Q: What does r2SCAN+rVV10 give for a polar o-phase (Pca21) HfO₂ (111) film with 5 layers of metal ions and vacuum on both sides (polar axis [001], adsorbed species: OH⁻ (positive face) and H⁺ (negative face), 1 each per 45 Å²) (remark: not checked against measurements)?
A: The mean cation Bader charge in cation layer 1 (counted from the polarization's positive face) is 2.64 e, the mean cation Bader charge in cation layer 2 (counted from the polarization's positive face) is 2.66 e, the mean cation Bader charge in cation layer 3 (counted from the polarization's positive face) is 2.67 e, the mean cation Bader charge in cation layer 4 (counted from the polarization's positive face) is 2.67 e and the mean cation Bader charge in cation layer 5 (counted from the polarization's positive face) is 2.64 e.

Q: What does r2SCAN+rVV10 give for a polar o-phase (Pca21) ZrO₂ (111) film with 5 layers of metal ions and vacuum on both sides (polar axis [001], adsorbed species: OH⁻ (positive face) and H⁺ (negative face), 2 each per 46 Å²) (remark: not checked against measurements)?
A: The mean cation Bader charge in cation layer 1 (counted from the polarization's positive face) is 2.65 e, the mean cation Bader charge in cation layer 2 (counted from the polarization's positive face) is 2.68 e, the mean cation Bader charge in cation layer 3 (counted from the polarization's positive face) is 2.68 e, the mean cation Bader charge in cation layer 4 (counted from the polarization's positive face) is 2.68 e and the mean cation Bader charge in cation layer 5 (counted from the polarization's positive face) is 2.65 e.